DFT results

| Crystal | Functional | Remark | Result | experimental value |
|---|---|---|---|---|
| cubic ZnGa₂O₄ (110) on a tetragonal AlInP₂ (112) [zincblende (110)] substrate | r2SCAN+rVV10 with HSE06 band edges | - | Ev(ZnGa₂O₄) - Ev(AlInP₂) -2.63 eV; Ec(ZnGa₂O₄) - Ec(AlInP₂) -0.40 eV | - |
| I4/mmm La2O2Te(101) on Cmc21 Ag2GeS3(100) | r2SCAN+rVV10 with HSE06 band edges | - | Ev(La₂O₂Te) - Ev(Ag₂GeS₃) 0.46 eV; Ec(La₂O₂Te) - Ec(Ag₂GeS₃) 1.46 eV | - |
| ferroelectric orthorhombic ZrO₂ (100) on a rhombohedral RhF₃ (011̄2) substrate | r2SCAN+rVV10 with HSE06 band edges | - | Ev(ZrO₂) - Ev(RhF₃) 0.12 eV; Ec(ZrO₂) - Ec(RhF₃) 2.41 eV | - |
| Pbam Pb3O4(100) on P42/mnm SnO2(110) | r2SCAN+rVV10 with HSE06 band edges | - | Ev(Pb₃O₄) - Ev(SnO₂) 1.80 eV; Ec(Pb₃O₄) - Ec(SnO₂) 0.69 eV | - |
| rhombohedral BaNiF₆ (112̄0) on a monoclinic NdCuS₂ (001) substrate | r2SCAN+rVV10 with HSE06 band edges | 4f levels left out | Ev(BaNiF₆) - Ev(NdCuS₂) -3.17 eV; Ec(BaNiF₆) - Ec(NdCuS₂) -1.26 eV | - |
| antifluorite K₂Te (111) on a cubic AlP (110) substrate | r2SCAN+rVV10 with HSE06 band edges | - | Ev(K₂Te) - Ev(AlP) 1.72 eV; Ec(K₂Te) - Ec(AlP) 2.24 eV | - |
| tetragonal AgAlSe₂ (103) on a tetragonal AgInSe₂ (103) substrate | r2SCAN+rVV10 with dielectric-dependent hybrid r2SCAN band edges | not checked against measurements | Ev(AgAlSe₂) - Ev(AgInSe₂) -0.52 eV; Ec(AgAlSe₂) - Ec(AgInSe₂) 1.21 eV | - |
| cubic CdS (100) on a tetragonal AlInP₂ (001) [zincblende (100)] substrate, fit 4 | r2SCAN+rVV10 | not checked against measurements | Ev(CdS) - Ev(AlInP₂) -0.51 eV; Ec(CdS) - Ec(AlInP₂) -0.79 eV | - |
| orthorhombic FeP₂ (101) on a tetragonal BaMoO₄ (001) substrate | r2SCAN+rVV10 with HSE06 band edges | - | Ev(FeP₂) - Ev(BaMoO₄) 3.14 eV; Ec(FeP₂) - Ec(BaMoO₄) -0.77 eV | - |
| F-43m TaRuSb(110) on Fd-3m Si(110) | r2SCAN+rVV10 with HSE06 band edges | - | Ev(TaRuSb) - Ev(Si) -0.35 eV; Ec(TaRuSb) - Ec(Si) -0.22 eV | - |
| tetragonal AlInAs₂ (112) [zincblende (110)] on an orthorhombic Zn₂SnO₄ (010) [spinel (110)] substrate | r2SCAN+rVV10 with HSE06 band edges | - | Ev(AlInAs₂) - Ev(Zn₂SnO₄) 2.15 eV; Ec(AlInAs₂) - Ec(Zn₂SnO₄) 0.74 eV | - |
| tetragonal SnO₂ (100) on a tetragonal HfO₂ (001) substrate | r2SCAN+rVV10 with HSE06 band edges | - | Ev(SnO₂) - Ev(HfO₂) 0.20 eV; Ec(SnO₂) - Ec(HfO₂) -3.26 eV | - |
| cubic GaP (100) on a spinel MgIn₂S₄ (100) substrate | r2SCAN+rVV10 with HSE06 band edges | - | Ev(GaP) - Ev(MgIn₂S₄) 1.19 eV; Ec(GaP) - Ec(MgIn₂S₄) 0.68 eV | - |
| tetragonal MgSiAs₂ (110) on a tetragonal AgAlSe₂ (110) substrate | r2SCAN+rVV10 with dielectric-dependent hybrid r2SCAN band edges | not checked against measurements | Ev(MgSiAs₂) - Ev(AgAlSe₂) 0.74 eV; Ec(MgSiAs₂) - Ec(AgAlSe₂) -0.07 eV | - |
| tetragonal GeO₂ (110) on a cubic InAs (110) substrate | r2SCAN+rVV10 with HSE06 band edges | - | Ev(GeO₂) - Ev(InAs) -2.78 eV; Ec(GeO₂) - Ec(InAs) 0.68 eV | - |
| tetragonal CdGeAs₂ (101) on a tetragonal AgInSe₂ (101) substrate, fit 2 | r2SCAN+rVV10 with dielectric-dependent hybrid r2SCAN band edges | this method missed its lab check | Ev(CdGeAs₂) - Ev(AgInSe₂) 0.88 eV; Ec(CdGeAs₂) - Ec(AgInSe₂) 0.30 eV | - |
| triclinic Fe₃Al₂Si₃ (001) on a rhombohedral CaGa₂As₂ (112̄0) substrate | r2SCAN+rVV10 with HSE06 band edges | - | Ev(Fe₃Al₂Si₃) - Ev(CaGa₂As₂) -0.78 eV; Ec(Fe₃Al₂Si₃) - Ec(CaGa₂As₂) -0.18 eV | - |
| cubic SrTe (100) on a tetragonal LuVO₄ (110) substrate | r2SCAN+rVV10 with HSE06 band edges | - | Ev(SrTe) - Ev(LuVO₄) 3.93 eV; Ec(SrTe) - Ec(LuVO₄) 1.71 eV | - |
| monoclinic HfO₂ (101̄) on a cubic AgBr (110) substrate | r2SCAN+rVV10 with HSE06 band edges | - | Ev(HfO₂) - Ev(AgBr) -1.55 eV; Ec(HfO₂) - Ec(AgBr) 2.17 eV | - |
| tetragonal KInTe₂ (211) on an orthorhombic Si₂N₂O (100) substrate | r2SCAN+rVV10 with HSE06 band edges | - | Ev(KInTe₂) - Ev(Si₂N₂O) 2.46 eV; Ec(KInTe₂) - Ec(Si₂N₂O) -2.58 eV | - |
| cubic BeS (111)B on a monoclinic Y₂SiO₅ (101̄) substrate | r2SCAN+rVV10 with HSE06 band edges | - | Ev(BeS) - Ev(Y₂SiO₅) 2.87 eV; Ec(BeS) - Ec(Y₂SiO₅) 0.39 eV | - |
| monoclinic Cu₂SiSe₃ (010) on a monoclinic Lu₂WO₆ (001) substrate | r2SCAN+rVV10 with HSE06 band edges | - | Ev(Cu₂SiSe₃) - Ev(Lu₂WO₆) 3.23 eV; Ec(Cu₂SiSe₃) - Ec(Lu₂WO₆) -0.10 eV | - |
| hexagonal InN (101̄0) on a hexagonal GaN (112̄0) substrate | r2SCAN+rVV10 | this method missed its lab check | Ev(InN) - Ev(GaN) 0.55 eV; Ec(InN) - Ec(GaN) -1.72 eV | the interface of GaN with InN: conduction band offset 2 eV (GaN's edge is the higher, film, nonpolar a-plane, from measured valence offset and known gaps, photoemission plus band gaps); the interface of InN with GaN (wurtzite): valence band offset 0.59 eV (in size, film, GaN grown on InN, strained) |
| P-4m2 InGaP2(100) [zincblende (110)] on P4mm BaTiO3(110) | r2SCAN+rVV10 with HSE06 band edges | - | Ev(InGaP₂) - Ev(BaTiO₃) 3.17 eV; Ec(InGaP₂) - Ec(BaTiO₃) 1.67 eV | - |